Calculated properties

ordered Cd0.5Zn0.5S (No. 160) by HISS → V/N 22.2 A^3/atom
DyGeTe3 (No. 162) by HSE06+D3(BJ) → spin polarization P close to the Fermi level -84.26 %, largest on-site spin moment 4.756 μ_B